| Formula | Space group | System | Theory | Remark | Result | experiment |
|---|---|---|---|---|---|---|
| Sr4CaTe5 | I4/mmm | neutral Te interstitial, 30-atom cell | HSE06 | - | computed largest energy gap near the Fermi level 1.946 eV; computed HOMO-LUMO energy gap ΔE_HL 1.946 eV | - |
| Sc3AuAl2 | P4/mmm | - | r2SCAN | - | volume per atom 19 Å^3/atom | - |
| Ir2MgO6 | #136 | neutral vacant iridium site, 36-atom simulation cell, with respect to the elemental phases | r2SCAN+D3(BJ) | - | E_form 6.2 eV | - |
| Co5FeMn | #10 | - | PBEsol | doubtful | magnetization M 1.1 Bohr magnetons per atom | - |
| FeLiSi2O6 pyroxene | #15 | (001) slab, 9.9 Å thick | HSE06 | not the ground state | E_vac − E_CBM 5.3 eV | - |
| PtLuP | #187 | (11-20) slab, 4.1 Å thick | HSE06 | doubtful: it includes the strain energy of another functional's geometry | surface energy 1.5 J/m^2 | - |
| V3B2 | #127 | bromine dopant on a boron site, site fraction 1/12 | r2SCAN | - | substitution energy 5.1 eV | - |
| Hf3AlCN | P-3m1 | - | r2SCAN | - | N(E) within ~0.4 eV of E_F 0.326 states/eV per atom | - |
| hexagonal YSi2 | - | lithium dopant on a silicon site, 2.78% Li-doped | r2SCAN | - | N(E) within ~0.4 eV of E_F 0.511 states/eV per atom | - |
| Pd2Rb3CsH4 | #38 | - | N12 | - | CBM effective mass 0.35 mₑ | - |
| HfTiVTa2C5 | Pm | - | PBEsol | - | volume per atom 11 Å^3/atom | - |
| In3Se4 | #166 | sulfur dopant on a selenium site (3-fold site), site fraction 1/16 | HSE06+D3(BJ) | - | N(E) within ~0.4 eV of E_F 0.144 states/eV per atom | - |
| SnHg2SiAs4 | #82 | (100) slab, 6.0 Å thick | PBEsol | - | surface energy 0.4 J/m^2 | - |
| L12 Pd3V | - | molybdenum dopant on a vanadium site, 11.1% Mo-doped | PBEsol | - | lattice parameter along the a axis 3.845 angstrom; average distance from the dopant site to its 12 nearest neighbors 2.718 angstrom; relative change in volume per atom 0.564 % | - |
| W3Ta2S10 | #1 | oxygen dopant on a sulfur site (site 10 of 10), site fraction 1/20 | r2SCAN+D3(BJ) | - | N(E) within ~0.4 eV of E_F 0.276 states/eV per atom | - |
| ScBiO3 | P-1 | neutral Sc-on-Bi antisite, 30-atom cell | r2SCAN | doubtful: the cells may differ in a second way, such as a distortion that only some of them made, so their differences needn't come from the stated change | median ħω of optical transitions 6.886 eV | - |
| Zn2Be2NaP3 | #12 | - | r2SCAN | - | computed E_gap 0.3 eV | - |
| InPd6Sb | #187 | lead dopant on an indium site, site fraction 1/6 | BEEF-vdW | doubtful: it includes the strain energy of another functional's geometry | substitution energy 0.8 eV | - |
| PtLaI | - | tellurium dopant on an iodine site in a sheet, site fraction 1/8 | MGGAC | - | computed largest energy gap near the Fermi level 0.813 eV; computed HOMO-LUMO energy gap ΔE_HL 0.029 eV | - |
| IrLi4O5 | #87 | (100) slab, 9.9 Å thick | PBEsol | doubtful: the cell's symmetry or starting geometry may have kept it from a lower structure | work function Φ 5.1 eV | - |
| ScBi2SbSe6 | - | P substituting for Se (site 2 of 6) in a sheet, 1 in 24 | r2SCAN | - | computed largest energy gap near the Fermi level 1.117 eV; computed HOMO-LUMO energy gap ΔE_HL 0.000 eV | - |
| SnPb4Te5 | #139 | (100) slab, 9.1 Å thick | HSE06 | - | computed minimum direct energy gap 1.136 eV | Pb0.8Sn0.2Te (alloy, Fm-3m): band gap 0.21 eV (300 K, p-type, electrolyte contact, near-surface region, capacitance-voltage extrapolation) |
| Al6Cu2CoRu | #156 | (11-20) slab, 8.2 Å thick | BLYP | doubtful: it includes the strain energy of another functional's geometry | surface energy 1.0 J/m^2 | - |
| MoHfGe | #157 | neutral antisite hafnium on the molybdenum sublattice, 27-atom simulation cell, with respect to the elemental phases | HSE06 | doubtful: it includes the strain energy of another functional's geometry | E_form -0.3 eV | - |